Calculated properties

crystal & case & method & remark & Bader charge of the kicked Si (before the kick) [e] & mean Bader charge of the Si bonded to it (before the kick) [e] \\
\hline
initially bare Si(100), with buckled dimers (p(2×2)), then modified (added HCl: 6.8 per nm²) & recoil ejection of Si2HCl3 from the surface, kick along the outward normal to the group Si2HCl3 as a whole, which has 2 Si-Si bonds to the surface and whose Si lies 3.16 Å below the highest atom, 1.18 nm² cell at 0 K & DFT-r2SCAN & Bader's method divides the host's own bonds unreliably & 0.79 & 0.04 \\